Calculated properties

1. clean Rh(111), reaction MoO2Cl2 → MoO2Cl* + Cl* at a full inhibitor layer of butanethiol (bound by BuSH → C4H9S* + ½ H2; 7.0 per nm²), less one molecule per cell,, 0.99 nm² cell: r2SCAN+rVV10 (remark: not checked against measurements; r2SCAN+rVV10's magnetism here may be an artefact; the reference layer relaxed to a lower form) transition-state energy (relative to the separated reactants) 0.88 eV, activation barrier (from the adsorbed state) 1.58 eV, reaction energy (from the separated reactants to the adsorbed products) 0.87 eV
2. amorphous SiO2 with 4.1 OH per nm², reaction Mo(MeCp)(CO)2(NO) → Mo(MeCp)(CO)(NO)* + CO (Mo(MeCp)(CO)2(NO) = dicarbonyl(methylcyclopentadienyl)(nitrosyl)molybdenum) at a full inhibitor layer of (dimethylamino)trimethylsilane (bound by SiMe3(NMe2) + H* → SiC3H9* + C2H7N; 2.8 per nm²), 1.45 nm² cell: r2SCAN+rVV10 (remark: one patch of a glass that a learned potential made; the slab has a lower form) reacting Mo-O distance at the transition state 2.46 Å, reacting Mo-C distance at the transition state 3.19 Å
3. clean (100)-oriented TiN surface, reaction [C2H5S]* + Ru(tmm)(CO)3 → [C2H5S]Ru(tmm)(CO)2* + CO (Ru(tmm)(CO)3 = tricarbonyl(trimethylenemethane)ruthenium) at a full inhibitor layer of diethyl disulfide (bound by Et2S2 → 2 C2H5S*; 2.8 per nm²), 1.78 nm² cell: optB88-vdW//r2SCAN+rVV10 (remark: not checked against measurements; a higher saddle may lie on the way; from a constrained structure, not a true saddle) transition-state energy (relative to the separated reactants) 1.97 eV
4. (001)-oriented monoclinic HfO2 with an aminated surface of 3.8 NH2 bridges and 3.8 OH bridges per nm², reaction [C6H6N]* + HfCl4 → Cl* + [C6H6N]HfCl3 at a full inhibitor layer of aniline (bound by aniline + NH2* → C6H6N* + NH3; 3.8 per nm²), 1.06 nm² cell, gas at 10 Pa: transition-state theory on optB88-vdW//r2SCAN+rVV10 (remark: not checked against measurements; no saddle was found; the products lie above the transition state; the slab has a lower form; with estimated vibrations) log10 of the reaction probability per collision (250 °C) -9.9
5. Si(110), with one H on each top Si atom, reaction Si-H* + HfCl4 → Si-HfCl3* + HCl, 1.25 nm² cell: rev-vdW-DF2//r2SCAN+rVV10 (remark: not checked against measurements) reaction energy (from the separated reactants to the adsorbed products) 1.35 eV, reaction energy (from the separated reactants to the separated products) 1.54 eV, desorption energy of the gaseous product 0.19 eV
6. wurtzite CoO(0001) with 5.7 bridging OH per nm² (a model of cobalt's native oxide), reaction Ru(tmm)(CO)3 → C7H5O3Ru* + H* (by C-H scission, and then H2O leaves to the gas; Ru(tmm)(CO)3 = tricarbonyl(trimethylenemethane)ruthenium) at a full inhibitor layer of 3-hexyne (bound by hexyne + H* → C6H11*; 2.8 per nm²), 1.40 nm² cell: r2SCAN+rVV10 (remark: not checked against measurements; an unconfirmed saddle) transition-state energy (relative to the separated reactants) 2.26 eV, activation barrier (from the adsorbed state) 2.66 eV, shift of the transition-state energy by the inhibitor (inhibited less uninhibited surface, each at its best site) 2.03 eV
7. clean Mo(110), reaction MoO2Cl2 → MoOCl2* + O* at a full inhibitor layer of pyridine (bound by pyridine → C5H4N* + ½ H2; 4.6 per nm²), 1.54 nm² cell: r2SCAN+rVV10 (remark: other bonds change too; the inhibitors move aside, over an unknown barrier) Bader charge of the reacting O atom at the transition state -1.11 e
8. O-Mo(C6H6)(C6H6·H)*-decorated amorphous Ta2O5 (4.7 OH per nm²), made by O-H* + Mo(C6H6)2 → O-Mo(C6H6)(C6H6·H)*, reaction Mo(C6H6)(C6H6·H)* + H2 → MoH(C6H6)(C6H6·H)* + H* (with that H on an atom that held the fragment), 1.27 nm² cell, gas at 10 Pa: transition-state theory on ωB97M-V//r2SCAN+rVV10 (remark: not checked against measurements; a by-product's leaving isn't counted; a lower path may exist; a product has no bond to the surface, and might desorb; one patch of a glass that a learned potential made; other bonds change too; the product can fall back, so it assumes a further step that takes 1 s; the slab has a lower form; with estimated vibrations) log10 of the net rate per site in s⁻¹, ignoring competing reactions (150 °C) -11.6, log10 of the net rate per site in s⁻¹, ignoring competing reactions (250 °C) -10.8, log10 of the net rate per site in s⁻¹, ignoring competing reactions (350 °C) -10.7, log10 of the net rate per site in s⁻¹, ignoring competing reactions (450 °C) -10.6
9. amorphous Si3N4 with surface densities of 4.3 NH2 and 4.3 NH per nm², bis(cyclopentadienyl)nickel adsorbed, 1.16 nm² cell, gas at 10 Pa: transition-state theory on r2SCAN+rVV10 (remark: not checked against measurements; one patch of a glass that a learned potential made; the slab has a lower form) log10 of the equilibrium fractional coverage by the intact molecule, ignoring reactions (250 °C) -6.3
10. clean Ru(0001), reaction TiI4 → TiI3* + I* at a full inhibitor layer of aniline (bound by aniline → C6H6N* + ½ H2; 1.9 per nm²), less one molecule per cell,, 1.57 nm² cell: rev-vdW-DF2//r2SCAN+rVV10 (remark: not checked against measurements; other bonds change too) reaction energy (from the separated reactants to the adsorbed products) -5.20 eV
11. clean Cu(111), reaction [C7H8N]* + Ru(EtCp)2 → EtCp* + [C7H8N]Ru(EtCp) (Ru(EtCp)2 = bis(ethylcyclopentadienyl)ruthenium) at a full inhibitor layer of p-toluidine (bound by toluidine → C7H8N* + ½ H2; 4.0 per nm²), 1.48 nm² cell: optB88-vdW//r2SCAN+rVV10 (remark: not checked against measurements; a higher saddle may lie on the way; a surface atom is drawn up, over an unknown barrier; an inhibitor lifts off the surface, over an unknown barrier; from a constrained structure, not a true saddle; the products lie above the transition state) transition-state energy (relative to the separated reactants) 3.08 eV
12. bare W(110), reaction C5H7N2* + H2O → IMe + OH* at a full inhibitor layer of 1,3-dimethylimidazol-2-ylidene (bound by IMe → C5H7N2* + ½ H2; 3.4 per nm²), 1.48 nm² cell: r2SCAN+rVV10 (remark: this method missed its lab check on layers' densities and losses; other bonds change too) activation barrier (from the adsorbed state) 0.61 eV, transition-state energy (relative to the separated reactants) 0.20 eV, reaction energy (from the separated reactants to the adsorbed products) -0.61 eV, reaction energy (from the separated reactants to the separated products) 1.13 eV, desorption energy of the gaseous product 1.74 eV
13. Si-OH/Ge-H-terminated Si0.5Ge0.5(100), every dimer having OH on its Si and H on its Ge, on alternate sides of the row, reaction O-H* + Ru(tmm)(CO)3 → O-Ru(CO)3(tmm·H)* (Ru(tmm)(CO)3 = tricarbonyl(trimethylenemethane)ruthenium), 1.22 nm² cell: r2SCAN+rVV10 (remark: this method missed its lab check on barriers; a lower path may exist; one random arrangement of the alloy; the saddle covers only part of the step; the saddle may be that of another motion) activation barrier (from the adsorbed state) 1.01 eV, transition-state energy (relative to the separated reactants) 0.38 eV
14. pristine Rh(111) compared to a-SiO2 with a surface OH density of 4.1 per nm², initial uptake of tricarbonyl(trimethylenemethane)ruthenium with no inhibitor, precursor at 10 Pa: transition-state theory on rev-vdW-DF2//r2SCAN+rVV10 (no better than guessing on published processes) (remark: this method missed its lab check on sticking probabilities; first steps on ideal surfaces, not a film's selectivity; one patch of a glass that a learned potential made; the limits are for a further step that takes 1 s or no time; the reference surface relaxed to a lower form; the slab has a lower form; this approach missed its lab check on selectivity; uptake on Rh(111) may be too high) lower limit of log10 of the uptake rate on Rh(111) over that on SiO2 (250 °C) 7.9, lower limit of log10 of the uptake rate on Rh(111) over that on SiO2 (350 °C) 7.5, upper limit of log10 of the uptake rate on Rh(111) over that on SiO2 (250 °C) 10.3, upper limit of log10 of the uptake rate on Rh(111) over that on SiO2 (350 °C) 11.6
15. hydroxylated monoclinic ZrO2(-111), with 4.5 bridging OH per nm², carrying the product of O-H* + Mo(NtBu)2(NMe2)2 → O-Mo(NtBu)2(NMe2)* + HNMe2, reaction Mo(NtBu)2(NMe2)* + H2 → MoH(NtBu)(NHtBu)(NMe2)*, 1.33 nm² cell: ωB97M-V//r2SCAN+rVV10 (remark: not checked against measurements) activation barrier (from the adsorbed state) 1.90 eV, transition-state energy (relative to the separated reactants) 1.79 eV, reaction energy (from the separated reactants to the adsorbed products) 0.11 eV
16. clean Co(0001), reaction Ru(acac)2(CO)2 → C12H13O6Ru* + H* (by C-H scission; Ru(acac)2(CO)2 = bis(acetylacetonato)dicarbonylruthenium), 1.47 nm² cell: rev-vdW-DF2//r2SCAN+rVV10 (remark: r2SCAN+rVV10 missed its lab check on barriers; a higher saddle may lie on the way; an unconfirmed saddle) transition-state energy (relative to the separated reactants) -1.49 eV
17. amorphous MoO3 with 4.1 OH per nm² (a model of molybdenum's native oxide), carrying the product of O-H* + Ru(acac)3 → O-Ru(acac)2* + Hacac, reaction Ru(acac)2* + H2 → RuH(acac)* + Hacac, 1.46 nm² cell: r2SCAN+rVV10 (remark: one patch of a glass that a learned potential made; the precursor's own reaction is doubtful) H-O distance at the transition state (a bond that the reaction forms) 2.17 Å, Ru-H distance at the transition state (a bond that the reaction forms) 1.94 Å, H-H distance at the transition state (a bond that the reaction breaks) 0.78 Å, Ru-O distance at the transition state (a bond that the reaction breaks, shorter of two) 2.02 Å, Ru-O distance at the transition state (a bond that the reaction breaks, longer of two) 2.47 Å, lower bound on the transition state's imaginary frequency 138 cm-1
18. bare TaN(100) (cubic, distorted), reaction Hf(NMe2)4 → Hf(NMe2)3* + NMe2* (Hf(NMe2)4 = tetrakis(dimethylamido)hafnium) at a full inhibitor layer of aniline (bound by aniline → C6H6N* + ½ H2; 3.9 per nm²), less one molecule per cell,, 1.54 nm² cell: rev-vdW-DF2//r2SCAN+rVV10 (remark: not checked against measurements; a structure isn't fully relaxed; from a constrained structure, not a true saddle; its electronic state is in doubt; the ideal slab's distortion is peculiar to this cell; the true top may be higher) transition-state energy (relative to the separated reactants) 2.50 eV, activation barrier (from the adsorbed state) 3.33 eV, shift of the transition-state energy by the inhibitor (inhibited less uninhibited surface, each at its best site) 4.99 eV
19. clean Pt(111), reaction C4H9S* → C4H9* + S* at a full inhibitor layer of butanethiol (bound by BuSH → C4H9S* + ½ H2; 5.4 per nm²), 1.67 nm² cell: transition-state theory on rev-vdW-DF2//r2SCAN+rVV10 (remark: r2SCAN+rVV10 missed its lab check on layers' densities and losses; the loss may only thin the layer; the product can fall back, so it assumes a further step that takes 1 s; the products may lie far above their lowest places; the reference surface relaxed to a lower form; with estimated vibrations) log10 of the net rate per site in s⁻¹, ignoring competing reactions (150 °C) -1.0, log10 of the net rate per site in s⁻¹, ignoring competing reactions (250 °C) -0.9, log10 of the net rate per site in s⁻¹, ignoring competing reactions (350 °C) -0.9, log10 of the net rate per site in s⁻¹, ignoring competing reactions (450 °C) -0.8